Calculated properties

Task: estimate the HSE06 on r²SCAN geometries result for an O atom (bonded to 1 In, 1 Ga and 1 Zn; 3.02 Å from the defect) at interstitial H (charge +1; as a hydroxyl; nearest metals In at 2.6 Å, In at 2.7 Å, Ga at 3.0 Å, Ga at 3.1 Å and Zn at 3.1 Å) in amorphous InGaZnO4 of low density (5.24 g/cm³) (remark: such values missed their lab check; a learned potential made the glass).
Answer: oxygen-17 quadrupolar coupling C_Q 5.42 MHz